Task: estimate the PET-OMat-S (machine-learned potential) result for Fe5Co6Al (Immm, orthorhombic).
Answer: volume 11.6 Å³/atom

Q: What does HSE06 give for Ba3Mg6Pt3Ag2Au (Fmm2, orthorhombic)?
A: The volume is 24.7 Å³/atom.

Q: What does HSE06 give for B2 CaCd?
A: The volume is 28.8 Å³/atom.

Task: estimate the r2SCAN result for Pt3Ir2Al (Cmmm).
Answer: volume 14.6 Å³/atom

Q: What does r2SCAN give for BaMo3Te3 (P63/m, hexagonal)?
A: The volume is 26.5 Å³/atom.

Q: What does rVV10 give for Nb3VO10 (Pm)?
A: The volume is 13.9 Å³/atom.

Q: What does SevenNet-l3i5 (machine-learned potential) give for TlKS (Pnma, orthorhombic)?
A: The volume is 32.4 Å³/atom.

Q: What does r²SCAN+rVV10 give for NaTlO2 (I41/amd, tetragonal)?
A: The volume is 13.2 Å³/atom.